{"compound": "Mo3O8F2", "space_group": "P1", "method": "r²SCAN", "ΔEf [eV atom⁻¹]": -2.18}
{"compound": "trigonal LaTiSbO6", "space_group": "P312, #149", "method": "r²SCAN", "ΔEf [eV atom⁻¹]": -2.84}
{"compound": "orthorhombic GeSe", "space_group": "Cmc2_1, #36", "method": "r2SCAN+rVV10", "ΔEf [eV atom⁻¹]": -0.18, "lab value": "GeSe (Pnma): formation enthalpy -50.3 kJ/mol (298.15 K, fluorine combustion calorimetry)"}
{"compound": "tetragonal Cu2Pd2O3", "space_group": "I4_1/amd, #141", "method": "r2SCAN+U", "ΔEf [eV atom⁻¹]": -0.59}
{"compound": "trigonal Ca2Y3Se4I2", "space_group": "P-3m1, #164", "method": "r2SCAN+rVV10", "ΔEf [eV atom⁻¹]": -2.02}
{"compound": "rhombohedral KYHf3CN4", "space_group": "R-3m, #166", "method": "r²SCAN", "ΔEf [eV atom⁻¹]": -1.54}
{"compound": "monoclinic LuY2ScGa2Sb2O14", "space_group": "C2/m, #12", "method": "r²SCAN", "ΔEf [eV atom⁻¹]": -2.78}
{"compound": "cubic Lu2Ni2O7", "space_group": "Fd-3m, #227", "method": "r2SCAN+U", "ΔEf [eV atom⁻¹]": -2.22}
{"compound": "cubic Ca3Sc4O8", "space_group": "P4_332, #212", "method": "r²SCAN", "ΔEf [eV atom⁻¹]": -3.36}
{"compound": "rhombohedral HfTi3Nb2Mo2", "space_group": "R3m, #160", "method": "r²SCAN", "ΔEf [eV atom⁻¹]": -0.04}
{"compound": "tetragonal Cd2In3AlGe2P8", "space_group": "P-4, #81", "method": "HSE06", "ΔEf [eV atom⁻¹]": -0.29}
{"compound": "chalcopyrite AgGaTe2", "method": "r2SCAN+rVV10", "ΔEf [eV atom⁻¹]": -0.30, "lab value": "formation enthalpy -140.2 kJ/mol, or -0.3633 eV/atom"}
{"compound": "α-NiS", "space_group": "P63/mmc", "method": "r²SCAN", "ΔEf [eV atom⁻¹]": -0.49, "lab value": "formation enthalpy -0.481 eV/atom (NiAs type, 298 K)"}
{"compound": "hexagonal ZrRhBi", "space_group": "P6_3mc, #186", "method": "r²SCAN", "ΔEf [eV atom⁻¹]": -0.81}
{"compound": "monoclinic Rb2ZnI4", "space_group": "P2_1/m, #11", "method": "r2SCAN+rVV10", "ΔEf [eV atom⁻¹]": -1.29}
{"compound": "orthorhombic Li2MgGeO4", "space_group": "Pmn2_1, #31", "method": "r²SCAN", "ΔEf [eV atom⁻¹]": -2.36}
{"compound": "orthorhombic ordered Ge0.5Si0.5", "space_group": "Pnma, #62", "method": "r2SCAN+rVV10", "ΔEf [eV atom⁻¹]": 0.02}
{"compound": "BaRu3Ge2", "space_group": "P6/mmm", "method": "r²SCAN", "ΔEf [eV atom⁻¹]": -0.18}
{"compound": "Dy2RhCu", "space_group": "Fm-3m", "method": "r²SCAN", "ΔEf [eV atom⁻¹]": -0.60}
{"compound": "hexagonal Mn3Co3Ge2Si", "space_group": "P-62m, #189", "method": "r²SCAN", "ΔEf [eV atom⁻¹]": -0.34}
{"compound": "monoclinic In2P2O7", "space_group": "P2_1/c, #14", "method": "r2SCAN+rVV10", "ΔEf [eV atom⁻¹]": -2.16}
{"compound": "hexagonal ReB3", "space_group": "P-6m2, #187", "method": "r²SCAN", "ΔEf [eV atom⁻¹]": -0.32}
{"compound": "hexagonal Cs3LiZnGaSb3", "space_group": "P-6, #174", "method": "HSE06+D3", "ΔEf [eV atom⁻¹]": -0.51}
{"compound": "HgMo3Se6", "space_group": "P-3m1", "method": "r2SCAN+rVV10", "ΔEf [eV atom⁻¹]": -0.67}